Simulation summary

Within transition-state theory on HSE06-D3(BJ)//r2SCAN+rVV10, the reaction Hf(NMe2)4 → HfC8H24N4(H)* (in which the surface's O-H bond parts, with what it took from the surface in brackets; Hf(NMe2)4 = tetrakis(dimethylamido)hafnium) at a full inhibitor layer of benzenethiol (bound by PhSH + OH* → C6H5S* + H2O; 4.2 per nm²) on amorphous HfO2 with 6.7 OH/nm² (1.19 nm² cell, gas at 10 Pa) (remark: not checked against measurements; an unconfirmed saddle; one patch of a glass that a learned potential made; other bonds change too; with estimated vibrations) is found to have an Arrhenius activation energy of the surface reaction starting from the adsorbed state at 250 °C of 2.52 eV, a log10(k/s⁻¹) from the adsorbed state at 250 °C of -14.4 and a lg(rf / s⁻¹) per site, reverse reaction excluded, T = 250 °C of -22.5. Within transition-state theory on HSE06-D3(BJ)//r2SCAN+rVV10, the reaction O-H* + MoO2Cl2 → O-MoO2Cl* + HCl at a full inhibitor layer of butyl(dimethylamino)dimethylsilane (bound by SiMe2(nBu)(NMe2) + H* → SiC6H15* + C2H7N; 2.1 per nm²), less one molecule per cell, on amorphous SiO2 with 4.1 OH/nm² (1.45 nm² cell, gas at 10 Pa) (remark: not checked against measurements; one patch of a glass that a learned potential made; the slab has a lower form; with estimated vibrations) is found to have an Arrhenius activation energy of the surface reaction starting from the adsorbed state at 400 °C of 0.67 eV, a log10(k/s⁻¹) from the adsorbed state at 400 °C of 6.8, a base-10 logarithm of the reverse rate coefficient in s⁻¹ at 400 °C of 8.7, an Arrhenius activation energy for product desorption into the gas phase at 400 °C of 0.37 eV, a decadic logarithm of the rate constant for release of the gaseous product from the surface in s⁻¹ at 400 °C of 12.9 and a log10 of the reaction probability per surface collision at 400 °C of -4.8. The reaction Mo(CO)6 → Mo(CO)5* + CO* at a full inhibitor layer of ethanethiol (bound by EtSH → C2H5S* + ½ H2; 6.1 per nm²) on bare W(110) (1.48 nm² cell, gas at 10 Pa) was studied in transition-state theory on rev-vdW-DF2//r2SCAN+rVV10 (remark: not checked against measurements; the inhibitors move aside, over an unknown barrier; with estimated vibrations), where its Arrhenius activation energy of the surface reaction starting from the adsorbed state at 250 °C equals 2.62 eV, its log10(k/s⁻¹) from the adsorbed state at 250 °C equals -15.2, its base-10 logarithm of the reverse rate coefficient in s⁻¹ at 250 °C equals -8.2 and its log10 of the reaction probability per surface collision at 250 °C equals -30.3. Within transition-state theory on r2SCAN+rVV10, the reaction Ru(dmbd)(CO)3 → C9H9O3Ru* + H* (by C-H scission; Ru(dmbd)(CO)3 = tricarbonyl(2,3-dimethylbutadiene)ruthenium) at a full inhibitor layer of bis(dimethylamino)dimethylsilane (bound by SiMe2(NMe2)2 → SiC6H17N2* + ½ H2; 1.9 per nm²) on pristine Ru(0001) (1.57 nm² cell, gas at 10 Pa) (remark: not checked against measurements; an unconfirmed saddle; the inhibitors move aside, over an unknown barrier; with estimated vibrations) is found to have an Arrhenius activation energy of the surface reaction starting from the adsorbed state at 250 °C of 1.20 eV, a log10 of the forward prefactor in s⁻¹ at 250 °C, with the adsorbed state as the initial state of 11.7, a log10(k/s⁻¹) from the adsorbed state at 250 °C of 0.2, a base-10 logarithm of the reverse rate coefficient in s⁻¹ at 250 °C of 3.3 and a log10 of the reaction probability per surface collision at 250 °C of -14.0. Within transition-state theory on optB88-vdW//r2SCAN+rVV10, the reaction O-H* + MoO2Br2 → O-MoO2Br* + HBr on amorphous Al2O3 with 7.2 OH per nm² (1.11 nm² cell, gas at 10 Pa) (remark: r2SCAN+rVV10 missed its lab check on sticking probabilities; includes a surface proton's move; one patch of a glass that a learned potential made; other bonds change too; the slab has a lower form) is found to have an Arrhenius activation energy of the surface reaction starting from the adsorbed state at 250 °C of 0.55 eV and a log10(k/s⁻¹) from the adsorbed state at 250 °C of 8.0. The reaction C6H5S* + H2O → PhSH + OH* at a full inhibitor layer of benzenethiol (bound by PhSH + NH2* → C6H5S* + NH3; 3.4 per nm²) on a-Si3N4 with an areal density of 4.3 per nm² for NH2 and 4.3 per nm² for NH (1.16 nm² cell, gas at 10 Pa) was studied in transition-state theory on HSE06-D3(BJ)//r2SCAN+rVV10 (remark: r2SCAN+rVV10 missed its lab check on layers' densities and losses; its edge-sharing tetrahedra may be unusually reactive; one patch of a glass that a learned potential made; the slab has a lower form), where its Arrhenius activation energy of the surface reaction starting from the adsorbed state at 250 °C equals 1.28 eV, its log10(k/s⁻¹) from the adsorbed state at 250 °C equals 0.0, its base-10 logarithm of the reverse rate coefficient in s⁻¹ at 250 °C equals -3.6, its Arrhenius activation energy for product desorption into the gas phase at 250 °C equals 0.58 eV, its decadic logarithm of the rate constant for release of the gaseous product from the surface in s⁻¹ at 250 °C equals 11.4 and its log10 of the reaction probability per surface collision at 250 °C equals -14.2. The reaction [C4H9S]* + MoCl5 → Cl* + [C4H9S]MoCl4 at a full inhibitor layer of butanethiol (bound by BuSH → C4H9S* + ½ H2; 6.1 per nm²) on pristine Cu(111) (1.48 nm² cell, gas at 10 Pa) was studied in transition-state theory on r2SCAN+rVV10 (remark: not checked against measurements; a higher saddle may lie on the way; an inhibitor lifts off the surface, over an unknown barrier; from a constrained structure, not a true saddle; includes a rearrangement of the surface; the adsorbed precursor is ionized, so this holds only at about one per cell; the top may be a constrained point on the way into the layer; with estimated vibrations), where its Arrhenius activation energy of the surface reaction starting from the adsorbed state at 400 °C equals 2.14 eV, its log10 of the forward prefactor in s⁻¹ at 400 °C, with the adsorbed state as the initial state equals 12.4 and its log10(k/s⁻¹) from the adsorbed state at 400 °C equals -3.7. Within transition-state theory on rev-vdW-DF2//r2SCAN+rVV10, the reaction Ru(C5H5)* + H2 → RuH(C5H5)* + H* (with that H on an atom that held the fragment) on hydroxylated monoclinic ZrO2(-111), with 4.5 bridging OH per nm², carrying the product of O-H* + RuCp2 → O-Ru(C5H5)* + CpH (1.33 nm² cell, gas at 10 Pa) (remark: not checked against measurements; a lower path may exist; the precursor's own reaction is doubtful) is found to have an Arrhenius activation energy of the surface reaction starting from the adsorbed state at 250 °C of 0.84 eV, a log10(k/s⁻¹) from the adsorbed state at 250 °C of 3.2, a base-10 logarithm of the reverse rate coefficient in s⁻¹ at 250 °C of 1.9 and a lg(rf / s⁻¹) per site, reverse reaction excluded, T = 250 °C of -5.7. The reaction RuCp2 → C10H9Ru* + H* (by C-H scission, with the H going to the surface's N; RuCp2 = bis(cyclopentadienyl)ruthenium) at a full inhibitor layer of pyridine (bound by pyridine → C5H4N* + ½ H2; 4.5 per nm²), less one molecule per cell, on pristine (100) surface of TiN (1.78 nm² cell, gas at 10 Pa) was studied in transition-state theory on rev-vdW-DF2//r2SCAN+rVV10 (remark: not checked against measurements; a higher saddle may lie on the way; an unconfirmed saddle; other bonds change too; the inhibitors move aside, over an unknown barrier; with estimated vibrations), where its Arrhenius activation energy of the surface reaction starting from the adsorbed state at 250 °C equals 2.10 eV, its log10(k/s⁻¹) from the adsorbed state at 250 °C equals -7.5, its base-10 logarithm of the reverse rate coefficient in s⁻¹ at 250 °C equals 11.1 and its lg(rf / s⁻¹) per site, reverse reaction excluded, T = 250 °C equals -15.9. Within transition-state theory on optB88-vdW//r2SCAN+rVV10, the reaction MoOF4 → MoOF3* + F* at a full inhibitor layer of bis(dimethylamino)dimethylsilane (bound by SiMe2(NMe2)2 → SiC6H17N2* + ½ H2; 2.0 per nm²) on pristine Mo(110) (1.54 nm² cell, gas at 10 Pa) (remark: not checked against measurements; its electronic state is in doubt; the inhibitors move aside, over an unknown barrier; with estimated vibrations) is found to have an Arrhenius activation energy of the surface reaction starting from the adsorbed state at 400 °C of 0.30 eV, a log10(k/s⁻¹) from the adsorbed state at 400 °C of 11.0, a base-10 logarithm of the reverse rate coefficient in s⁻¹ at 400 °C of 9.6 and a lg(rf / s⁻¹) per site, reverse reaction excluded, T = 400 °C of 4.2. Within transition-state theory on ωB97M-V//r2SCAN+rVV10, the reaction O-H* + MoOCl4 → O-MoOCl3* + HCl on W native oxide, modeled as a-WO3 with 4.1 OH/nm² (1.46 nm² cell, gas at 10 Pa) (remark: r2SCAN+rVV10 missed its lab check on sticking probabilities; a lower path may exist; one patch of a glass that a learned potential made; the saddle may be that of another motion) is found to have an Arrhenius activation energy of the surface reaction starting from the adsorbed state at 250 °C of 0.89 eV, a log10(k/s⁻¹) from the adsorbed state at 250 °C of 4.6, a base-10 logarithm of the reverse rate coefficient in s⁻¹ at 250 °C of 7.4 and a log10 of the reaction probability per surface collision at 250 °C of -3.6. Within transition-state theory on HSE06-D3(BJ)//r2SCAN+rVV10, the reaction Si(nPr)(OMe)3 → Si(nPr)(OMe)2* + OMe* (Si(nPr)(OMe)3 = trimethoxy(propyl)silane) on Mo native oxide, modeled as a-MoO3 with 4.1 OH/nm² (1.46 nm² cell, gas at 10 Pa) (remark: r2SCAN+rVV10 missed its lab check on sticking probabilities; from a constrained structure, not a true saddle; one patch of a glass that a learned potential made; with estimated vibrations) is found to have an Arrhenius activation energy of the surface reaction starting from the adsorbed state at 250 °C of 0.97 eV, a log10(k/s⁻¹) from the adsorbed state at 250 °C of 2.5, a base-10 logarithm of the reverse rate coefficient in s⁻¹ at 250 °C of 0.3 and a lg(rf / s⁻¹) per site, reverse reaction excluded, T = 250 °C of -3.3. Within transition-state theory on optB88-vdW//r2SCAN+rVV10, the reaction Ru(tmm)(CO)3 → Ru(tmm)(CO)2* + CO (Ru(tmm)(CO)3 = tricarbonyl(trimethylenemethane)ruthenium) on amorphous Si2N2O functionalized with NH2 at 1.7/nm², OH at 3.4/nm² and NH at 3.4/nm² (1.18 nm² cell, gas at 10 Pa) (remark: r2SCAN+rVV10 missed its lab check on sticking probabilities; its edge-sharing tetrahedra may be unusually reactive; one patch of a glass that a learned potential made; the slab has a lower form; with estimated vibrations) is found to have an Arrhenius activation energy of the surface reaction starting from the adsorbed state at 250 °C of 1.58 eV, a log10(k/s⁻¹) from the adsorbed state at 250 °C of -1.8, a base-10 logarithm of the reverse rate coefficient in s⁻¹ at 250 °C of 9.2 and a log10 of the reaction probability per surface collision at 250 °C of -11.8. The reaction [C4H9O3P]H* + MoO2Cl2 → [C4H9O3P]MoO2Cl* + HCl at a full inhibitor layer of butylphosphonic acid (bound by BuPO3H2 + OH* → PC4H10O3* + H2O; 4.7 per nm²) on amorphous Ta2O5 with 4.7 OH/nm² (1.27 nm² cell, gas at 10 Pa) was studied in transition-state theory on ωB97M-V//r2SCAN+rVV10 (remark: not checked against measurements; one patch of a glass that a learned potential made; the slab has a lower form; with estimated vibrations), where its Arrhenius activation energy of the surface reaction starting from the adsorbed state at 400 °C equals 0.75 eV, its log10(k/s⁻¹) from the adsorbed state at 400 °C equals 6.9, its base-10 logarithm of the reverse rate coefficient in s⁻¹ at 400 °C equals 12.4 and its log10 of the reaction probability per surface collision at 400 °C equals -6.5.